Randomly placed interstitial N atoms in CoSi (P2₁3, no. 198) (3.1 per 100 host sites, ferromagnetic initial configuration) was studied in r²SCAN on PBEsol geometries (remark: this functional tends to overestimate metals' moments), where its site-averaged absolute magnetic moment equals 0.03 Bohr magnetons and its maximum magnitude of the on-site magnetic moment equals 0.85 Bohr magnetons. Antisite disorder in RuAl (Pm3̄m, no. 221) (degree of long-range order 0.75 on a scale from 0 (random) to 1 (ordered), ferromagnetic initial guess) was studied in PBEsol, where its site-averaged absolute magnetic moment equals 0.03 Bohr magnetons and its maximum magnitude of the on-site magnetic moment equals 1.25 Bohr magnetons. Randomly placed V vacancies in V₃Si (Pm3̄n, no. 223) (starting from ferromagnetic order, with defects on 8% of vanadium positions, or 6.2 out of 100 sites in the crystal) was studied in r²SCAN on PBEsol geometries (remark: some moments ended antiparallel, which may not be the lowest order; this functional tends to overestimate metals' moments), where its site-averaged absolute magnetic moment equals 0.05 Bohr magnetons and its maximum magnitude of the on-site magnetic moment equals 1.27 Bohr magnetons.